First-principles data

When cubic Laves phase SmRh₂ is calculated with DFT-r2SCAN, the mean Sm Bader volume is 17.1 Å³ and the mean Rh Bader volume is 18.4 Å³.
When VO₂F (vanadium dioxyfluoride) (space group #19) is calculated with r²SCAN shifted to the HSE06 gap, the long-wavelength refractive index is 2.12, the electronic contribution to the dielectric constant is 4.48, the RI at 589 nm is 2.23, the optical anisotropy Δn in the long-wavelength limit is 0.182, the birefringence at 589 nm is 0.211 and the Abbe's number is 12.
We ran r²SCAN shifted to the HSE06 gap on La3BiO4Se3 (space group Amm2) and found that its refractive index at 589 nm for light polarized along a is 4.23, its refractive index nb at 589 nm is 2.58 and its refractive index at 589 nm for light polarized along c is 2.49.
When Ag2 Al1 Au8 (space group #12) is calculated with DFT-r2SCAN, the plasma energy is 6.98 eV, the Fermi velocity vF (rms) is 11.1 ×10⁵ m/s, the figure of merit ρ0λ is 11.7 ×10⁻¹⁶ Ω m², the ωp,min is 6.38 eV, the largest principal value of ωp is 7.34 eV and the figure of merit ρλ along the optimal transport axis is 10.7 ×10⁻¹⁶ Ω m².